DFT results

Compound & Space group & System & Theory & Result \\
\hline
InCu$_3$S$_4$ & No. 121 & - & r2SCAN+rVV10 & shear modulus 21 GPa; Young's modulus 58 GPa \\
ZrSn2O6 & Cmmm & - & r²SCAN & calculated band gap 2.3 eV \\
IrRuCa & No. 74 & - & r²SCAN & density 10.32 g/cm³; energy above competing phases 73 meV/atom; cohesive energy 5.40 eV/atom; states at Fermi level 0.77 per eV per atom \\
Sc3Ni2Si7 & Cmmm & - & PBEsol & energy of formation -0.7 eV per atom \\
P$_2$O$_5$ & No. 62 & (012) facet & r²SCAN & surface energy 0.5 J/m² \\
In$_5$Ni$_3$Zn$_2$Li$_5$O$_{15}$ & No. 63 & - & r²SCAN & largest atomic moment 1.59 μB; magnetisation 0.00 T; lead of parallel spins over the best other order -123 meV per magnetic atom \\
BeAsP & No. 15 & - & HSE06 & net moment 0.0 μB per atom \\
Ni$_6$NbTa & No. 123 & - & r²SCAN & shear modulus 100 GPa; Young's modulus 263 GPa \\